Task: estimate the PBEsol ΔSCF on r²SCAN+rVV10 geometries result for a surface Ru atom (bonded to 9 Ru, and to Si of the adsorbate; level with the adsorbate-free surface's top heavy atom) beside reacted SiMe3Cl (split into C3H9Si (on Ru) and Cl (on Ru)) on clean (0001) surface of ruthenium (coverage 0.99 per nm²) (remark: its lab check passed, but had no case like this; other products may be lower).
Answer: core-level Ru 3d5/2 binding energy (from the Fermi level, calibrated to one measured line) 279.57 eV and core-level Ru 3d5/2 binding-energy shift (relative to the substrate's own line) -0.42 eV

Task: estimate the PBEsol ΔSCF on r²SCAN+rVV10 geometries result for a surface Ru atom (bonded to 6 Al and 4 Ru, and to Cl of the adsorbate; 0.1 Å above the adsorbate-free surface's top heavy atom) beside intact adsorbed SiH3Cl on bare RuAl(110) (coverage 1.00 per nm²) (remark: its lab check passed, but had no case like this; its calibration, in a metal, may not carry over; at best metastable, as a reacted form is lower).
Answer: core-level Ru 3d5/2 binding energy (from the Fermi level, calibrated to one measured line) 278.75 eV